DFT results

| crystal | system | theory | remark | C_Q(¹⁷O) [MHz] |
|---|---|---|---|---|
| amorphous InGaZnO₄ | O atom (bonded to 2 In and 2 Ga; 2.61 Å from the defect) at an O vacancy holding one H (charge +1; as H on metal; the missing O was bonded to 1 In, 1 Ga and 1 Zn; nearest metals Ga at 2.0 Å, In at 2.3 Å, Zn at 2.5 Å, Ga at 2.8 Å and Ga at 3.2 Å) | LAK on r²SCAN geometries | such values missed their lab check; a learned potential made the glass | 2.38 |